1. Lu2SiO5 (20-1) [C2/c] with a BP (110) [F-43m] overlayer: r²SCAN+rVV10 work of separation 1.24 J/m², shortest distance across 1.51 Å, interface dipole 1.42 eV
2. Ti5Se4 (110) [I4/m] with a Sn (101) [I41/amd] overlayer: r²SCAN+rVV10 work of separation 0.869 J/m², shortest distance across 2.84 Å, contact potential 0.510 eV
3. P4/mbm V3B2(110) on P6/mmm LaZn5(10-10): r²SCAN+rVV10 work of separation 3.57 J/m², shortest distance across 2.43 Å, contact potential 0.839 eV
4. BAs (110) [F-43m] with a HfSe3 (001) [P21/m] overlayer: r²SCAN+rVV10 work of separation 0.455 J/m², shortest distance across 2.03 Å, interface dipole 0.00331 eV
5. P21/c MoO2(10-1) on Fm-3m Pt(111): r²SCAN+rVV10 work of separation 2.03 J/m², shortest distance across 2.01 Å, contact potential -1.04 eV
6. BaCO3 (001) [Pnma] with a MoO2 (10-1) [P21/c] overlayer, fit 2: r²SCAN+rVV10 (remark: this method failed a lab check: work of separation) work of separation 0.320 J/m²
7. CuAu3 (110) [Pm-3m] with a Pt5Se4 (001) [P21/c] overlayer: r²SCAN+rVV10 work of separation 1.55 J/m², shortest distance across 2.41 Å, contact potential 0.615 eV
8. La3TaO7 (001) [Cmcm] with a MgF2 (100) [P42/mnm] overlayer: r²SCAN+rVV10 work of separation 0.798 J/m², shortest distance across 2.01 Å, interface dipole 2.09 eV
9. R32 Ni3S2(10-11) on Fm-3m YN(100): r²SCAN+rVV10 (remark: this method failed a lab check: work of separation) work of separation 1.38 J/m²
10. AgCu2PS4 (110) [Pmn21] with a NbAs (101) [I41md] overlayer: r²SCAN+rVV10 (remark: this method failed a lab check: work of separation) work of separation 1.50 J/m²
11. Sb2S3 (100) [Pnma] with a Ga2AsP (100) [P-4m2] [zincblende (110)] overlayer: r²SCAN+rVV10 work of separation 0.351 J/m², shortest distance across 2.48 Å, interface dipole 0.797 eV
12. Ibam SiS2(110) on R-3m CuCrO2(11-20): r²SCAN+rVV10 work of separation 0.472 J/m², shortest distance across 2.46 Å, interface dipole -0.568 eV
13. MgI2 (0001) [P-3m1] with a KHoS2 (0001) [R-3m] overlayer: r²SCAN+rVV10 work of separation 0.175 J/m², shortest distance across 3.65 Å, interface dipole -0.369 eV
14. Sr2Nb2O7 (010) [Cmc21] with a CuAlSe2 (110) [I-42d] overlayer: r²SCAN+rVV10 work of separation 0.952 J/m², shortest distance across 1.81 Å, interface dipole 1.57 eV
15. Ru (10-11) [P63/mmc] with a MoP2 (010) [Cmc21] overlayer, fit 3: r²SCAN+rVV10 work of separation 3.87 J/m², shortest distance across 2.23 Å, contact potential -0.0561 eV
16. Ca4P2O (110) [I4/mmm] with a MgI2 (01-11) [P-3m1] overlayer: r²SCAN+rVV10 work of separation 0.737 J/m², shortest distance across 2.46 Å, interface dipole 1.46 eV
17. Co2AlSi2 (11-20) [P-3m1] with a Ni3P (100) [I-4] overlayer: r²SCAN+rVV10 work of separation 3.37 J/m², shortest distance across 2.18 Å, contact potential -0.208 eV
18. P63/mmc Hf(0001) on Pm-3m Sc3InN(111): r²SCAN+rVV10 work of separation 4.31 J/m², shortest distance across 2.25 Å, contact potential 0.135 eV
19. Sr4P2O (101) [I4/mmm] with an AlPO4 (0001) [P3121] overlayer: r²SCAN+rVV10 work of separation 2.20 J/m², shortest distance across 2.16 Å, interface dipole 3.06 eV
20. YPtSb (110) [F-43m] with an Ar (110) [Fm-3m] overlayer: r²SCAN+rVV10 work of separation 0.139 J/m², shortest distance across 3.09 Å, interface dipole -0.644 eV
21. HfO2 (100) [Pca21] with a Ge2Sb2Te5 (0001) [P-3m1] overlayer: r²SCAN+rVV10 work of separation 0.356 J/m², shortest distance across 3.17 Å, interface dipole -0.435 eV
22. V3B4 (110) [Immm] with a Sn (100) [I41/amd] overlayer: r²SCAN+rVV10 work of separation 2.45 J/m², shortest distance across 2.38 Å, contact potential -0.791 eV
23. Mg2Ge (111) [Fm-3m] with a TiTe2 (0001) [P-3m1] overlayer: r²SCAN+rVV10 (remark: this method failed a lab check: work of separation) work of separation 0.661 J/m²
24. HfO2 (111) [Fm-3m] with a ZrO2 (101) [P42/nmc] overlayer: r²SCAN+rVV10 work of separation 2.74 J/m², shortest distance across 2.08 Å, interface dipole -0.175 eV